DFT results

## amorphous SiO2 with 4.1 OH per nm², carrying the product of O-H* + RuCp2 → O-Ru(C5H5)* + CpH, reaction Ru(C5H5)* + H2 → RuH(C5H5)* + H* (with that H on an atom that held the fragment), 1.45 nm² supercell, gas pressure 10 Pa
transition-state theory on rev-vdW-DF2//r²SCAN+rVV10 results
remark: not checked against measurements; one patch of a glass that a learned potential made; the precursor's own reaction is doubtful; the slab has a lower form
log10(k/s⁻¹) from the adsorbed state at 250 °C: 4.7

## amorphous Si3N4 with 4.3 NH2 and 4.3 NH per nm², reaction N-H* + HfCl4 → N-HfCl3* + HCl at a full inhibitor layer of 1,2-ethanedithiol (bound by ethanedithiol + NH2* → C2H5S2* + NH3; 3.4 per nm²), 1.16 nm² cell, gas at 10 Pa
transition-state theory on HSE06-D3(BJ)//r²SCAN+rVV10 results
remark: not checked against measurements; from a constrained structure, not a true saddle; its edge-sharing tetrahedra may be unusually reactive; one patch of a glass that a learned potential made; the reference layer relaxed to a lower form; the slab has a lower form; with estimated vibrations
log10(k/s⁻¹) from the adsorbed state at 250 °C: -6.0

## amorphous Al₂O₃ with 7.2×10¹⁴ OH/cm², reaction AlMe3 → AlMe2* + Me* (AlMe3 = trimethylaluminium) at a full inhibitor layer of aniline (bound by aniline + OH* → C6H6N* + H2O; 4.5 per nm²), less one molecule per cell,, 1.11 nm² supercell, gas pressure 10 Pa
transition-state theory on rev-vdW-DF2//r²SCAN+rVV10 results
remark: not checked against measurements; one patch of a glass that a learned potential made; the slab has a lower form; with estimated vibrations
log10(k/s⁻¹) from the adsorbed state at 250 °C: 4.1

## amorphous HfO₂ with 6.7×10¹⁴ OH/cm², reaction [C6H6N]* + Ru(tmm)(CO)3 → [C6H6N]Ru(tmm)(CO)2* + CO (Ru(tmm)(CO)3 = tricarbonyl(trimethylenemethane)ruthenium) at a full inhibitor layer of aniline (bound by aniline + OH* → C6H6N* + H2O; 4.2 per nm²), 1.19 nm² supercell, gas pressure 10 Pa
transition-state theory on HSE06-D3(BJ)//r²SCAN+rVV10 results
remark: not checked against measurements; from a constrained structure, not a true saddle; one patch of a glass that a learned potential made; with estimated vibrations
log10(k/s⁻¹) from the adsorbed state at 250 °C: -30.9